Simulation summary

a-InGaZnO4 obtained at a quenching rate of 3 K ps⁻¹, O atom (bonded to 2 Ga and 2 Zn; 2.30 Å from the defect) at an O vacancy holding one H (charge +1; as H on metal; the missing O was bonded to 1 Ga and 2 Zn; nearest metals Ga at 1.5 Å, Zn at 2.0 Å, Zn at 2.6 Å, Ga at 2.9 Å and Ga at 2.9 Å) by LAK on r2SCAN geometries (remark: such values missed their lab check; a learned potential made the glass; includes a lasting rearrangement of the glass) -> oxygen-17 quadrupolar coupling C_Q 3.19 MHz